Computed values

Task: estimate the ωB97M-V without VV10//ωB97X-D3(BJ) result for gaseous Rh(CO)(CNMe) (name: carbonyl(methyl isocyanide)rhodium).
Answer: electric dipole moment 6.49 D